Computed values

At the r2SCAN level, an ordered alloy with yttrium at a site fraction x = 1/6 on the aluminum sublattice of AlN (P6_3mc, hexagonal) (wurtzite phase, neutral Al5YN6 cell with P31m symmetry, under uniaxial tensile stress in the [0001] direction) shows a Cauchy stress at 1% tensile strain of 2.90 GPa, a Cauchy stress at 2.5% tensile strain of 7.29 GPa, a Cauchy stress at 5% tensile strain of 14.5 GPa, a Cauchy stress at 7.5% tensile strain of 21.2 GPa, a Cauchy stress at 10% tensile strain of 27.1 GPa and a Cauchy stress at 12.5% tensile strain of 31.7 GPa.
According to r2SCAN, Si (Fd-3m) (in tension along [110], other stresses relaxed) has a Cauchy stress at 30% tensile strain of 21.1 GPa, a Cauchy stress at 31.2% tensile strain of 21.0 GPa and a Cauchy stress at 32.5% tensile strain of 19.2 GPa.
At the PBEsol level, an ordered alloy with aluminum at a site fraction x = 1/2 on the gallium sublattice of GaN (P6_3mc, hexagonal) (hexagonal wurtzite, P3m1-symmetric GaAlN2 cell with no net charge, containing pure Al (0001) atomic layers, stretched along [0001], free of lateral and shear stress) shows a Cauchy stress at 1% tensile strain of 3.44 GPa, a Cauchy stress at 2.5% tensile strain of 8.61 GPa, a Cauchy stress at 5% tensile strain of 17.1 GPa, a Cauchy stress at 7.5% tensile strain of 24.7 GPa, a Cauchy stress at 10% tensile strain of 31.2 GPa and a Cauchy stress at 12.5% tensile strain of 35.7 GPa.
According to RPBE, MoSi2 (I4/mmm, tetragonal) (C11b crystal, pulled along [100], hydrostatic confining pressure held at 8 GPa, other stresses relaxed, stress and strain exclude the hydrostatic preload) has a Cauchy stress at 1% tensile strain of 3.73 GPa, a Cauchy stress at 2.5% tensile strain of 9.02 GPa, a Cauchy stress at 5% tensile strain of 17.1 GPa, a Cauchy stress at 7.5% tensile strain of 24.1 GPa, a Cauchy stress at 10% tensile strain of 30.0 GPa and a Cauchy stress at 12.5% tensile strain of 34.9 GPa.
At the RPBE level, TiN (Fm-3m, cubic) (constant hydrostatic P = −2 GPa, tension ∥ [100], other σij relaxed, σ and ε referenced to the state under P alone) (remark: past the first instability in r2SCAN) shows a Cauchy stress at 10% tensile strain of 25.8 GPa, a Cauchy stress at 12.5% tensile strain of 26.9 GPa, a Cauchy stress at 15% tensile strain of 26.6 GPa and a Cauchy stress at 17.5% tensile strain of 25.6 GPa.
At the RPBE level, CoSi2 (Fm-3m, cubic) (fluorite phase, constant 2 GPa hydrostatic tensile prestress, uniaxial tension along [111] with all other stresses relaxed, stress and strain measured from the prestressed state) shows a Cauchy stress at 9.4% tensile strain of 9.46 GPa, a Cauchy stress at 10% tensile strain of 9.80 GPa, a Cauchy stress at 12.5% tensile strain of 13.7 GPa, a Cauchy stress at 15% tensile strain of 17.6 GPa, a Cauchy stress at 17.5% tensile strain of 21.0 GPa and a Cauchy stress at 20% tensile strain of 23.7 GPa.
According to r2SCAN, Ir (Fm-3m, cubic) (under [210] uniaxial tensile stress) has a Cauchy stress at 1% tensile strain of 5.45 GPa, a Cauchy stress at 2.5% tensile strain of 12.9 GPa, a Cauchy stress at 5% tensile strain of 23.0 GPa and a Cauchy stress at 7.5% tensile strain of 30.1 GPa.
At the r2SCAN level, GaAs (F-43m, cubic) (pulled along [111] under a steady isostatic pressure of 4 GPa, otherwise free to deform, stress and strain zeroed after pressurization) shows a Cauchy stress at 15% tensile strain of 17.2 GPa, a Cauchy stress at 17.5% tensile strain of 17.8 GPa, a Cauchy stress at 20% tensile strain of 17.5 GPa and a Cauchy stress at 22.5% tensile strain of 16.2 GPa.
At the RPBE level, SiC (P63mc) (4H polytype, in tension along [2-1-13], other stresses relaxed) shows a Cauchy stress at 1% tensile strain of 4.60 GPa, a Cauchy stress at 2.5% tensile strain of 11.2 GPa, a Cauchy stress at 5% tensile strain of 21.0 GPa, a Cauchy stress at 7.5% tensile strain of 29.5 GPa, a Cauchy stress at 10% tensile strain of 36.3 GPa and a Cauchy stress at 12.5% tensile strain of 41.5 GPa.
According to RPBE, C (Fd-3m, cubic) (constant hydrostatic P = −2 GPa, tension ∥ [100], other σij relaxed, σ and ε referenced to the state under P alone) has a Cauchy stress at 30% tensile strain of 185.3 GPa, a Cauchy stress at 32.5% tensile strain of 189.0 GPa, a Cauchy stress at 35% tensile strain of 191.0 GPa, a Cauchy stress at 37.5% tensile strain of 191.2 GPa, a Cauchy stress at 40% tensile strain of 188.6 GPa and a Cauchy stress at 42.5% tensile strain of 184.6 GPa.
At the PBEsol level, HfO2 (P2_1/c, monoclinic) (baddeleyite cell with a < b < c and β = 100°, tensile strain along [10-1] under uniaxial-stress conditions) shows a Cauchy stress at 11.2% tensile strain of 17.5 GPa, a Cauchy stress at 11.9% tensile strain of 17.3 GPa and a Cauchy stress at 12.5% tensile strain of 16.1 GPa.
At the RPBE level, NiAl (Pm-3m, cubic) (pulled along [100] under a steady isostatic pressure of 4 GPa, otherwise free to deform, stress and strain zeroed after pressurization) shows a Cauchy stress at 15% tensile strain of 8.32 GPa, a Cauchy stress at 17.5% tensile strain of 9.51 GPa, a Cauchy stress at 20% tensile strain of 10.6 GPa, a Cauchy stress at 22.5% tensile strain of 11.8 GPa, a Cauchy stress at 25% tensile strain of 13.5 GPa and a Cauchy stress at 27.5% tensile strain of 15.6 GPa.
At the RPBE level, Al (Fm-3m, cubic) (constant hydrostatic P = −2 GPa, tension ∥ [100], other σij relaxed, σ and ε referenced to the state under P alone) (remark: past the first instability in r2SCAN) shows a Cauchy stress at 35% tensile strain of 9.89 GPa, a Cauchy stress at 37.5% tensile strain of 9.80 GPa and a Cauchy stress at 40% tensile strain of 9.64 GPa.